Ca1 Cu1 La2 (space group R-3m, No. 166) by HSE (remark: without LO-TO splitting) -> highest phonon wavenumber at q = 0 (without LO–TO splitting) 130 cm-1
ordered Ge0.75Si0.25 (space group P3m1, No. 156), -2% (0001) biaxial strain by AM05 -> volume per atom 21.6 A^3/atom
B2 Ba2 Cd1 O6 (space group C2/m, No. 12), uniaxial ε_[010] = +3%, ε⊥ = 0 by GW (G₀W₀@HSE06) -> calculated band-gap energy 5.79 eV
LiInS2 (space group P-3m1) by WC -> directionally averaged hole effective mass (harmonic mean) 0.587 m_e
Ag2 Ga3 Li1 O6 (space group C2/m, No. 12) by HSE -> volume per atom 11.7 A^3/atom
Ag1 Ga1 Hg2 Te4 (space group I-42m, No. 121) by Hartree-Fock -> volume per atom 36.2 A^3/atom
Si1 Ti1 Zr1 (space group P4/nmm, No. 129) by HSE -> volume per atom 17.5 A^3/atom
Cd3Zn3S2Se4 (space group P3m1) by HSE -> calculated band-gap energy 1.79 eV
ordered Cd0.25Hg0.75S0.25Te0.75 (space group Amm2, No. 38), +0.8% (001) biaxial strain by r²SCAN -> strain energy per atom 0.488 meV atom⁻¹, average in-plane stress (tensile positive) 0.281 GPa
CdTiSeO6 (space group P312), on the lattice of CdTiTeO6 by HSE -> calculated lowest direct bandgap 3.333 eV
F3 Sb1 (space group Ama2, No. 40), P = 1.5 GPa by rVV10 (remark: doubtful: it relaxed to a cell whose proportions differ from the given one's by over 8%; without LO-TO splitting) -> highest phonon wavenumber at q = 0 (without LO–TO splitting) 514 cm-1
chalcopyrite MgGeP2 by GGA-PBEsol (remark: without LO-TO splitting) -> highest phonon wavenumber at q = 0 (without LO–TO splitting) 381 cm-1